* SnGeSeTe [Cm], (010) surface, 4.2 Å film: PBEsol EA 3.9 eV
* rhombohedral ordered In<sub>0.5</sub>Ga<sub>0.5</sub>As(11-20) surface [R3m, #160], 6.3 Å film: PBE EA 4.5 eV
* monoclinic S4 Sn1 Ta1 [P2/m, #10], neutral tantalum-on-tin antisite, 24-atom cell: optB88-vdW density of states within about 0.4 eV of the Fermi energy 0.299 states/eV per atom
* rhombohedral Au1 Ir1 Sn2 Zr2(11-20) surface [R3m, #160], 4.5 Å film: LDA EA 4.0 eV
* Pt6CoIrSi8 [Cm]: PET-OMat-S (machine-learned potential) V/N 15 Å3/atom
* In2AlSb3 [I-4m2], (100) surface, 9.1 Å film: PBEsol+D3(BJ) (remark: doubtful: it includes the strain energy of another functional's geometry) surface energy 0.7 J m⁻²
* rhombohedral C1 N1 Zr2(11-20) surface [R-3m, #166], 6.5 Å film: optB88-vdW theoretical bandgap 0.0 eV
* LaSe, (001) film, about 9 Å thick: PW91 density of states within about 0.2 eV of the Fermi energy 0.501 states/eV per atom
* trigonal Mn1 Pt1 Te2 [P-3m1, #164]: PBE lattice parameter along the a axis 4.272 Å, lattice constant c 5.649 Å, mass per unit volume 9.398 g/cc, mean nearest-neighbour (NN) spacing 2.832 Å, separation of the closest pair of atoms 2.825 Å
* hexagonal C2 Si1 Zr1(10-10) surface [P6<sub>3</sub>mc, #186], 11.4 Å film: PBE (remark: doubtful: it includes the strain energy of another functional's geometry) surface energy 1.0 J m⁻²
* monoclinic C2 N3 Ti5(100) surface [C2/m, #12], 17.5 Å film: PBEsol E<sub>vac</sub> − E<sub>F</sub> 3.9 eV
* tetragonal Hf1 Ni2 Si2 [I4/mmm, #139]: r2SCAN+rVV10 density of states within about 0.4 eV of the Fermi energy 0.501 states/eV per atom
* monoclinic ordered H<sub>2</sub>Mg<sub>0.5</sub>Zn<sub>0.5</sub>O<sub>2</sub> [C2/m, #12]: r²SCAN (remark: doubtful: it includes the strain energy of another functional's geometry) alloy formation enthalpy from the P-3m1 parent compounds H<sub>2</sub>ZnO<sub>2</sub> and H<sub>2</sub>MgO<sub>2</sub> -1.183 meV per atom
* K2AgTaS4 [Fddd], (010) surface, 6.8 Å film: PBE IP 5.0 eV
* hexagonal ordered Mg<sub>0.5</sub>Zn<sub>0.5</sub>O(11-20) surface [P-6m2, #187], 5.2 Å film: LDA theoretical bandgap 1.3 eV; vs measured: Mg0.5Zn0.5O (alloy): band gap 4.5 eV (film, metastable solid solution)
* rhombohedral Li2 Mg1 Mn3 O8 [R-3m, #166], neutral vacancy on the lithium sublattice, 28-atom cell: PBEsol total magnetization of the cell 17 μ_B, largest on-site spin moment 2.738 μ_B